CH3CH(CH3)NCHCNC(CH3)CH3 on Co/Si-terminated CoSi2(110) by rev-vdW-DF2 => closest C(ads)–Si(surf) contact 2.02 Å, closest N(ads)–Si(surf) contact 1.81 Å, closest C(ads)–Co(surf) contact 1.93 Å, longest C-C bond length in the adsorbate 1.53 Å, d_max(C-N) within the adsorbate 1.48 Å